First-principles data

When Cr replacing Nb (site 1 of 2) in NbS3-I in P-1, no. 2 (1 out of 8) is calculated with r2SCAN+rVV10, the net μ_spin per cell is 3 μ_B and the maximum site-projected spin moment is 2.773 μ_B.